Simulation summary

Compound, Symmetry, Theory, Computed energy band gap [eV]
LiSrLaHf3O9, P3m1, PW91, 3.4